First-principles data

Y4C5 (P2/m, monoclinic), face: (0 1 2) by r²SCAN => {012} Wulff area fraction 43 %